crystal; case; method; remark; result
bare Ru(0001) surface relative to amorphous SiO₂ with 4.1 OH nm⁻²; "initial uptake of tricarbonyl(1,3-cyclohexadiene)ruthenium after the inhibitor bis(dimethylamino)dimethylsilane (100 Pa; a layer with a one-molecule gap in each cell wherever it stays), precursor at 10 Pa"; transition-state theory on rev-vdW-DF2//r²SCAN+rVV10 (no better than guessing on published processes); "this method missed its lab check on sticking probabilities; first steps on ideal surfaces, not a film's selectivity; one patch of a glass that a learned potential made; the slab has a lower form; this approach missed its lab check on selectivity; uptake on Ru(0001) may be too high; uptake on SiO2 may be too high"; log10(R_Ru(0001)/R_SiO₂) for uptake at 250 °C 14.5
amorphous In-Ga-Zn oxide (In:Ga:Zn = 2:1:3); "O atom (bonded to 1 In and 2 Zn; 3.02 Å from the defect) at interstitial H (charge -1; as H on metal; nearest metals Zn at 1.7 Å, In at 2.0 Å, Zn at 3.0 Å, In at 3.0 Å and Zn at 3.5 Å)"; LAK on r²SCAN geometries; "such values missed their lab check; a learned potential made the glass; usually not the lowest form at this charge"; ¹⁷O C_Q 3.23 MHz
fluorosilicate glass (SiOF) with 7% F (modelled as Si36F8O68); one He atom, at one cell's bottleneck, in a ring of 9 Si and 9 O atoms, centred 1.73 Å from the nearest atom of the undisturbed glass, closest contact He to F 2.23 Å; PBE0-D3(BJ) on r²SCAN+rVV10 geometries; "not checked against measurements; the glass is a bond-switching model"; "permeation energy barrier ΔE_perm (top of the easiest pathway through the glass, with the free gas as zero) 0.28 eV; Ea for diffusion (highest transition state on the easiest route through the glass vs. the most stable site) 0.33 eV"
attack of OH⁻ on Si(OH)₃-CH₂SiH₃ (a cluster representing SiC or SiCO) with Si–C cleavage in water; 3 further explicit waters, etchant at 1 mol/L, associative path; ωB97M-V/SMD//B3LYP-D4; "this method missed its lab check; the change with temperature is unreliable"; "effective activation Gibbs energy at 80 °C (maximum rise above the lowest preceding minimum, reactants included) 100.6 kJ/mol; log10 of the Eyring rate constant per bond (s⁻¹) at 80 °C and 1 M etchant -2.0"